Simulation summary

AlN (wurtzite), B content 16.7% of cation sites, (0001) film, equibiaxial strain -1%, one SQS realization (Al40B8N48), single polarization domain; DFT (LDA) (remark: not checked against measurements; functionals disagree widely); e33 piezoelectric coefficient: 1.16 C/m²
Al0.75Sc0.25N (wurtzite), In content 4.17% of cation sites, zero stress, single Al34Sc12In2N48 SQS, monodomain state; DFT (LDA) (remark: not checked against measurements); e33 piezoelectric coefficient: 2.32 C/m²; e31 piezoelectric coefficient: -0.76 C/m²; e15 piezoelectric coefficient: -0.31 C/m²; substrate-clamped piezoelectric coefficient (e31,f): -2.06 C/m²